Calculated properties

Al₃CrV₁₂ in Pmmm, No. 47 by r2SCAN + SOC → orbital magnetic moment of chromium with spins along the b axis -0.015 μB, local orbital moment on Cr for spin quantisation along the c axis -0.015 μB
NiAs-type CrSb in P63/mmc by r2SCAN + SOC → local orbital moment on Cr for spin quantisation along the c axis 0.011 μB, μ_orb of Cr (spins ∥ a) 0.003 μB
Na2Cu2CrSe4 in C2/m by r2SCAN + SOC → local orbital moment on Cr with [0.01 0 1] as the spin quantisation axis -0.004 μB, local orbital moment on Cr with [1 0 0.70] as the spin quantisation axis 0.002 μB
Ru₂O₅ in C2/m, No. 12 by r2SCAN + SOC → local orbital moment on Ru with [1 0 0.27] as the spin quantisation axis -0.008 μB, orbital magnetic moment of ruthenium with spins along the b axis -0.007 μB
Cs2NaCrH6 in P-3m1 by r2SCAN + SOC → μ_orb of Cr (spins ∥ a) -0.016 μB, local orbital moment on Cr with [0.19 0.37 1] as the spin quantisation axis -0.018 μB
CuCo₂Ta in P4/mmm, No. 123 by r2SCAN + SOC → local orbital moment on Co for spin quantisation along the c axis 0.030 μB, μ_orb of Co (spins ∥ a) 0.029 μB
RuScBa₂O₆ in Fm3̄m, No. 225 by r2SCAN + SOC → local orbital moment on Ru for spin quantisation along the c axis -0.014 μB, μ_orb of Ru (spins ∥ a) -0.013 μB
Ir₃CoY₂P₄ in P4̄m2, No. 115 by r2SCAN + SOC → local orbital moment on Co for spin quantisation along the c axis 0.035 μB, μ_orb of Co (spins ∥ a) 0.028 μB
SnPd₈Mn₂ in C2/m, No. 12 by r2SCAN + SOC → orbital magnetic moment of manganese with spins along the b axis 0.017 μB, local orbital moment on Mn with [0.01 0 1] as the spin quantisation axis 0.017 μB
MnPd4Au in C2/m by r2SCAN + SOC → local orbital moment on Mn with [−0.54 0 1] as the spin quantisation axis 0.015 μB, orbital magnetic moment of manganese with spins along the b axis 0.015 μB
MnCaBaTe₃ in Cmcm, No. 63 by r2SCAN + SOC → local orbital moment on Mn with [1 −0.01 0] as the spin quantisation axis 0.037 μB, local orbital moment on Mn with [0.09 1 0] as the spin quantisation axis 0.034 μB
Mn₂CaGe₂ in I4/mmm, No. 139 by r2SCAN + SOC → local orbital moment on Mn for spin quantisation along the c axis 0.014 μB, μ_orb of Mn (spins ∥ a) 0.013 μB
NiAs-type chromium monotelluride in P6₃/mmc, No. 194 by r2SCAN + SOC → local orbital moment on Cr for spin quantisation along the c axis 0.013 μB, local orbital moment on Te for spin quantisation along the c axis 0.028 μB, μ_orb of Cr (spins ∥ a) 0.017 μB, μ_orb of Te (spins ∥ a) 0.026 μB
V2FeNi6 in C2/m by r2SCAN + SOC → local orbital moment on V with [−0.03 0 1] as the spin quantisation axis -0.006 μB, local orbital moment on Fe with [−0.03 0 1] as the spin quantisation axis 0.044 μB, local orbital moment on V with [1 0 0.71] as the spin quantisation axis -0.005 μB, local orbital moment on Fe with [1 0 0.71] as the spin quantisation axis 0.043 μB
Mn3PS8 in R-3m by r2SCAN + SOC → local orbital moment on Mn for spin quantisation along the c axis 0.007 μB, μ_orb of Mn (spins ∥ a) 0.004 μB
V3Cr3Sn2 in R32 by r2SCAN + SOC → V orbital magnetic moment (spin quantization axis along [4 4̄ 1]) -0.022 μB, Cr orbital magnetic moment (spin quantization axis along [4 4̄ 1]) -0.009 μB, Cr orbital magnetic moment (spin quantization axis along [110]) -0.010 μB
dichromium nitride in P2/c, No. 13 by r2SCAN + SOC → orbital magnetic moment of chromium with spins along the b axis -0.015 μB, local orbital moment on Cr with [1 0 −0.53] as the spin quantisation axis -0.013 μB
NiFe in C2/m, No. 12 by r2SCAN + SOC → local orbital moment on Fe with [1 0 0.78] as the spin quantisation axis 0.052 μB, local orbital moment on Ni with [1 0 0.78] as the spin quantisation axis 0.049 μB, orbital magnetic moment of iron with spins along the b axis 0.047 μB
NiCo₈Si₄B₂ in I4̄2m, No. 121 by r2SCAN + SOC → local orbital moment on Ni for spin quantisation along the c axis 0.002 μB, local orbital moment on B for spin quantisation along the c axis -0.002 μB, μ_orb of Co (spins ∥ a) 0.023 μB, μ_orb of Ni (spins ∥ a) 0.000 μB, μ_orb of B (spins ∥ a) -0.001 μB
AlPd₉V₂ in P4/mmm, No. 123 by r2SCAN + SOC → local orbital moment on V for spin quantisation along the c axis 0.001 μB, μ_orb of V (spins ∥ a) 0.005 μB
CrVB₃ in Cmcm, No. 63 by r2SCAN + SOC → local orbital moment on Cr with [0 −0.04 1] as the spin quantisation axis -0.012 μB, μ_orb of Cr (spins ∥ a) -0.007 μB
Ba2Mn3Sb2O2 in I4/mmm by r2SCAN + SOC → local orbital moment on Sb for spin quantisation along the c axis 0.000 μB, μ_orb of Sb (spins ∥ a) -0.004 μB
Pb2MnV2O8(OH) in P21/m by r2SCAN + SOC → local orbital moment on Mn with [1 0 0.31] as the spin quantisation axis -0.016 μB, orbital magnetic moment of manganese with spins along the b axis -0.011 μB
ScMn₂Li₃Se₆ in C2/m, No. 12 by r2SCAN + SOC → orbital magnetic moment of manganese with spins along the b axis 0.022 μB, orbital magnetic moment of scandium with spins along the b axis 0.003 μB, local orbital moment on Mn with [1 0 0.23] as the spin quantisation axis 0.021 μB, local orbital moment on Sc with [1 0 0.23] as the spin quantisation axis 0.002 μB